The reaction O-H* + CoCp(CO)2 → O-Co(CO)2* + CpH (first ligand exchange) on hydroxylated α-cristobalite SiO<sub>2</sub>(101) with 4.9 single silanols per nm² (in-plane supercell area 1.63 nm²) was studied in r2SCAN+rVV10, where its d(Co-O) of the new bond, product equals 1.83 Å.